First-principles data

bare Mo(110), reaction MoO2Cl2 → MoO2Cl* + Cl* at a full inhibitor layer of methanethiol (bound by MeSH → CH3S* + ½ H2; 7.8 per nm²), 1.54 nm² cell, gas at 10 Pa; transition-state theory on rev-vdW-DF2//r2SCAN+rVV10 (remark: not checked against measurements; an inhibitor lifts off the surface, over an unknown barrier; an unconfirmed saddle; includes a rearrangement of the surface; the adsorbed precursor is ionized, so this holds only at about one per cell; the inhibitors move aside, over an unknown barrier; with estimated vibrations); log10 of the rate constant of the reaction from the adsorbed state in s⁻¹ (400 °C): 4.6
Cu2O(100) with 5.6 bridging OH/nm² (model of native copper oxide), reaction Hf(NMe2)4 → Hf(NMe2)3* + NMe2* (Hf(NMe2)4 = tetrakis(dimethylamido)hafnium) at a full inhibitor layer of 3-hexyne (bound by hexyne + H* → C6H11*; 2.8 per nm²), surface cell area 1.43 nm², p = 10 Pa; transition-state theory on optB88-vdW//r2SCAN+rVV10 (remark: not checked against measurements; a higher saddle may lie on the way; an unconfirmed saddle; with estimated vibrations); log10 of the rate constant of the reaction from the adsorbed state in s⁻¹ (250 °C): -13.7
amorphous SiO2 dried to 1.4 free OH per nm², with strained Si atoms exposed, reaction O-H* + Ge2H6 → O-GeH3* + GeH4, surface cell area 1.45 nm², p = 10 Pa; transition-state theory on HSE06-D3(BJ)//r2SCAN+rVV10 (remark: r2SCAN+rVV10 missed its lab check on sticking probabilities; one patch of a glass that a learned potential made; the slab has a lower form; with estimated vibrations); log10 of the rate constant of the reaction from the adsorbed state in s⁻¹ (250 °C): -10.4
Ru(0001) (clean surface), reaction Ru(EtCp)(dmpd) → C14H19Ru* + H* (by C-H scission; Ru(EtCp)(dmpd) = (2,4-dimethylpentadienyl)(ethylcyclopentadienyl)ruthenium) at a full inhibitor layer of butylphosphonic acid (bound by BuPO3H2 → PC4H10O3* + ½ H2; 5.7 per nm²), surface cell area 1.57 nm², p = 10 Pa; transition-state theory on rev-vdW-DF2//r2SCAN+rVV10 (remark: not checked against measurements; a surface atom is drawn up, over an unknown barrier; from a constrained structure, not a true saddle; the reference layer relaxed to a lower form; with estimated vibrations); log10 of the rate constant of the reaction from the adsorbed state in s⁻¹ (250 °C): -59.6
amorphous Si3N4, surface groups: 4.3 NH2/nm² + 4.3 NH/nm², reaction N-H* + Hf(MeCp)2Me(OMe) → N-Hf(MeCp)2(OMe)* + CH4 (Hf(MeCp)2Me(OMe) = methoxo(methyl)bis(methylcyclopentadienyl)hafnium), surface cell area 1.16 nm², p = 10 Pa; transition-state theory on ωB97M-V//r2SCAN+rVV10 (remark: r2SCAN+rVV10 missed its lab check on sticking probabilities; its edge-sharing tetrahedra may be unusually reactive; one patch of a glass that a learned potential made; the slab has a lower form; with estimated vibrations); log10 of the rate constant of the reaction from the adsorbed state in s⁻¹ (250 °C): 1.0
W(110) (clean surface), reaction [C4H7O]* + HfCp2Me2 → Me* + [C4H7O]Hf(C5H5)2Me* (HfCp2Me2 = bis(cyclopentadienyl)dimethylhafnium) at a full inhibitor layer of butanal (bound by butanal → C4H7O* + ½ H2; 4.0 per nm²), less one molecule per cell,, surface cell area 1.48 nm², p = 10 Pa; transition-state theory on optB88-vdW//r2SCAN+rVV10 (remark: not checked against measurements; with estimated vibrations); log10 of the rate constant of the reaction from the adsorbed state in s⁻¹ (250 °C): 1.5
amorphous Si2N2O surface terminated with 1.7 NH2, 3.4 OH and 3.4 NH groups per nm², reaction N-H* + SiHCl3 → N-SiHCl2* + HCl, surface cell area 1.18 nm², p = 10 Pa; transition-state theory on optB88-vdW//r2SCAN+rVV10 (remark: r2SCAN+rVV10 missed its lab check on sticking probabilities; includes a surface proton's move; its edge-sharing tetrahedra may be unusually reactive; one patch of a glass that a learned potential made; the slab has a lower form; with estimated vibrations); log10 of the rate constant of the reaction from the adsorbed state in s⁻¹ (250 °C): 8.7
amorphous MoO3 with 4.1 OH/nm² (model of the native oxide on Mo), reaction H2 → H* + H*, surface cell area 1.46 nm², p = 10 Pa; transition-state theory on ωB97M-V//r2SCAN+rVV10 (remark: r2SCAN+rVV10 missed its lab check on barriers; one patch of a glass that a learned potential made; with estimated vibrations); log10 of the rate constant of the reaction from the adsorbed state in s⁻¹ (250 °C): -5.6
amorphous Al2O3 with 7.2 OH/nm², reaction O-[C3H9Si]* + WCl5 → O-WCl4* + [C3H9Si]Cl at a full inhibitor layer of (dimethylamino)trimethylsilane (bound by SiMe3(NMe2) + H* → SiC3H9* + C2H7N; 2.7 per nm²), less one molecule per cell,, surface cell area 1.11 nm², p = 10 Pa; transition-state theory on HSE06-D3(BJ)//r2SCAN+rVV10 (remark: not checked against measurements; one patch of a glass that a learned potential made; the slab has a lower form; with estimated vibrations); log10 of the rate constant of the reaction from the adsorbed state in s⁻¹ (400 °C): 1.1
amorphous Ta2O5 with 4.7 OH per nm², reaction O-H* + Ru(EtCp)(dmpd) → O-Ru(dmpd)* + EtCpH (Ru(EtCp)(dmpd) = (2,4-dimethylpentadienyl)(ethylcyclopentadienyl)ruthenium), 1.27 nm² cell, gas at 10 Pa; transition-state theory on rev-vdW-DF2//r2SCAN+rVV10 (remark: this method missed its lab check on sticking probabilities; one patch of a glass that a learned potential made; the saddle may be that of another motion; the slab has a lower form; with estimated vibrations); log10 of the rate constant of the reaction from the adsorbed state in s⁻¹ (250 °C): 1.4
amorphous HfO2 with 6.7 OH/nm², reaction [C6H5N]H* + HfCp(NMe2)3 → [C6H5N]Hf(C5H5)(NMe2)2* + HNMe2 (HfCp(NMe2)3 = (cyclopentadienyl)tris(dimethylamido)hafnium) at a full inhibitor layer of aniline (bound by aniline + OH* → C6H6N* + H2O; 4.2 per nm²), less one molecule per cell,, surface cell area 1.19 nm², p = 10 Pa; transition-state theory on HSE06-D3(BJ)//r2SCAN+rVV10 (remark: not checked against measurements; an unconfirmed saddle; one patch of a glass that a learned potential made; with estimated vibrations); log10 of the rate constant of the reaction from the adsorbed state in s⁻¹ (250 °C): -7.7
pristine C54-TiSi2(001), reaction [C6H6N]* + Ru(tmm)(CO)3 → [C6H6N]Ru(tmm)(CO)2* + CO (Ru(tmm)(CO)3 = tricarbonyl(trimethylenemethane)ruthenium) at a full inhibitor layer of aniline (bound by aniline → C6H6N* + H*; 4.5 per nm²), less one molecule per cell,, surface cell area 1.57 nm², p = 10 Pa; transition-state theory on rev-vdW-DF2//r2SCAN+rVV10 (remark: not checked against measurements; from a constrained structure, not a true saddle; the slab has a lower form; with estimated vibrations); log10 of the rate constant of the reaction from the adsorbed state in s⁻¹ (250 °C): -21.0